DFT results

Calculations on the band of the antisymmetric N-H stretch of weakly hydrogen-bonded NH2 bonded to Si (one mode per cell) at the reacting site after the step N-H* + Ru(EtCp)(dmpd) → N-Ru(EtCp)* + Hdmpd (dmpd = 2,4-dimethylpentadienyl) on β-Si3N4(0001) with 6.0 NH2/nm² and 6.0 NH/nm² (1.5 nm² supercell) with PBEsol (remark: such values missed their lab check in r2SCAN+rVV10; the product may have lower forms) yield a harmonic normal-mode frequency of 3468 1/cm.
Calculations on an O atom (bonded to C, and to Ga of the surface; O-C 1.17 Å, O-surface Ga 2.17 Å) of intact adsorbed Mo(CO)6 on bare β-Ga2O3(010) (coverage 0.73 per nm²) with r²SCAN+rVV10 (remark: the surface is metastable, as it has a lower form) yield a z coordinate relative to the highest non-hydrogen atom of the slab without adsorbate of 1.6 angstrom.